Simulation summary

HSE06 gives ordered Mg0.4Zn0.6Te0.2S0.8 [P21] a computed least direct gap of 3.51 eV and a computed band gap with spin-orbit coupling of 3.40 eV. r²SCAN gives Ta4Ni2Pt3 [I4/mmm] a density of 16.95 g/cm³, an energy above competing phases of 77 meV/atom, a cohesive energy of 6.96 eV/atom and a states at Fermi level of 0.75 per eV per atom.